First-principles data

TmMoO4F (space group C2/m), vacant fluorine site (Va_{F}), optimal growth conditions for forming the defect
functional: r2SCAN with HSE06 band edges
remark: further charges may be stable
formation energy with Fermi level at valence band top (charge +1): -3.47 eV
formation energy with Fermi level at valence band top (charge 0): 0.09 eV

SnHPO4 (space group P21/c), substitutional sulfur on the oxygen site (S_{O}), Wyckoff 4e, x = 0.49, y = 0.08, z = 0.77, equilibrated with the competing phases the compound would decompose into
functional: r2SCAN+rVV10 with HSE06 band edges
formation energy with Fermi level at valence band top (charge +2): -1.32 eV
formation energy with Fermi level at valence band top (charge +1): -0.42 eV
formation energy with Fermi level at valence band top (charge 0): 0.98 eV

Ca3Ge2P4 (space group P21/c), C on P's site, site 4e at 0.04 0.69 0.22, in the growth that favours it most
functional: r2SCAN with HSE06 band edges
remark: further charges may be stable
formation energy with Fermi level at valence band top (charge +1): 2.89 eV
formation energy with Fermi level at valence band top (charge 0): 2.77 eV
formation energy with Fermi level at valence band top (charge -1): 2.92 eV

Ag2BeSnSe4 (space group I-42m), substitutional fluorine on the selenium site (F_{Se}), optimal growth conditions for forming the defect
functional: r2SCAN+rVV10 with HSE06 band edges
formation energy with Fermi level at valence band top (charge -1): 1.68 eV

ordered Ga0.25Al0.75As (space group P-43m), substitutional carbon on the arsenic site (C_{As}), optimal growth conditions for forming the defect
functional: r2SCAN with HSE06 band edges
formation energy with Fermi level at valence band top (charge 0): 2.10 eV
formation energy with Fermi level at valence band top (charge -1): 2.18 eV

Hg2GeO4 (space group Fddd), vacant mercury site (Va_{Hg}), in equilibrium with the competing phases the host would decompose into
functional: r2SCAN+rVV10 with HSE06 band edges
remark: further charges may be stable
formation energy with Fermi level at valence band top (charge 0): 4.26 eV
formation energy with Fermi level at valence band top (charge -1): 5.11 eV
formation energy with Fermi level at valence band top (charge -2): 6.38 eV

KZn2(BO3)Cl2 (space group R32), substitutional fluorine on the oxygen site (F_{O}), optimal growth conditions for forming the defect
functional: r2SCAN with HSE06 band edges
formation energy with Fermi level at valence band top (charge +1): -2.07 eV
formation energy with Fermi level at valence band top (charge 0): 2.27 eV
formation energy with Fermi level at valence band top (charge -1): 5.84 eV

PbIBr (space group Pnma), Tm on Pb's site, in the growth that favours it most
functional: r2SCAN+rVV10 with HSE06 band edges
remark: further charges may be stable
formation energy with Fermi level at valence band top (charge +1): -1.04 eV
formation energy with Fermi level at valence band top (charge -1): 4.65 eV